Simulation summary

* zinc-blende ZnS (F-43m), +1% biaxial strain in the (111) plane, other dimensions held: r2SCAN meta-GGA mean nearest-neighbor separation 2.344 Å, shortest S nearest-neighbour distance 2.344 Å, longest S bond length in the first coordination shell 2.350 Å